## tetragonal O2 Pb1 Sn1 (space group P4/nmm), (001) plane strained biaxially by -0.8%
PET-OMAD-S+D3(BJ) (machine-learned potential) results
volume: 17.2 Å^3/atom

## trigonal Hf1 Mo1 N2 (space group P-3m1)
r²SCAN+rVV10 results
volume: 10.8 Å^3/atom

## Ta3Al5 (space group Pmmm), -2% biaxial strain in the (001) plane
PET-OMat-S (machine-learned potential) results
volume: 16.0 Å^3/atom

## InAl3N4 (space group P3m1)
PET-MAD-S 1.6 (machine-learned potential) results
volume: 11.6 Å^3/atom

## WMoCo6 (space group P-6m2)
PBE results
volume: 11.5 Å^3/atom

## tetragonal Al2 Ni1 Ru1 (space group P4/mmm)
RPBE results
volume: 13.1 Å^3/atom

## SnZrSe4 (space group I-4), +3% biaxial strain in the (001) plane
PBE results
volume: 35.6 Å^3/atom

## La-123 (LaBCO)
PBE results
volume: 14.3 Å^3/atom

## tetragonal S5 Ta1 V1 (space group I4mm), P = 3 GPa
PBEsol results
volume: 29.2 Å^3/atom

## cubic ordered Na₀.₇₅Rb₀.₂₅F (space group Pm-3m)
PBE+D3 results
volume: 16.5 Å^3/atom

## monoclinic ordered GeSe₀.₇₅Te₀.₂₅ (space group Pm)
vdW-DF-cx results
volume: 24.8 Å^3/atom

## monoclinic Bi1 Cu4 Li1 O4 (space group C2)
MACE-MPA-0 (machine-learned potential) results
volume: 14.2 Å^3/atom